First-principles data

At the DFT (LDA) level, Re1 S4 Se4 W3 (space group Imm2) (remark: doubtful: it includes the strain energy of another functional's geometry) shows a ΔEf of -0.69 eV atom⁻¹.
According to rev-vdW-DF2, K2CuAgHf2Te6 (space group Amm2) has a V/N of 29.1 Å^3/atom.
According to MACE-MPA-0 (machine-learned potential), the chromium silver sulfide CrAg3S4 (space group P-43m) has a GH of 5.23 GPa, a VRH Young's modulus of 14.22 GPa, an elastic constant C11 of 23.44 GPa, an elastic constant C12 of 13.68 GPa, an elastic constant C44 of 5.48 GPa and a ν_VRH of 0.360.
At the DFT-PBEsol level, IrPd8 (space group I4/mmm) shows a V/N of 14.5 Å^3/atom.
At the r2SCAN+rVV10 level, Hf4Pt4AlInSb2 (space group I-4) shows a ΔEf of -1.08 eV atom⁻¹.
According to mBEEF, ordered Si0.5Ge0.375Sn0.125 (space group Amm2) has a computed band gap of 0.31 eV.
At the DFT-PBEsol level, ordered Cd0.4Hg0.6S (space group R3m) (-1.2% uniaxial strain parallel to [1-100]) shows a computed band gap of 0.00 eV.
According to DFT-HSE06, Mg6 S1 Se1 Te4 (space group P3m1) (shear strain of +2.25% between the [0001] and [11-20] directions) has a me* of 0.25 m₀.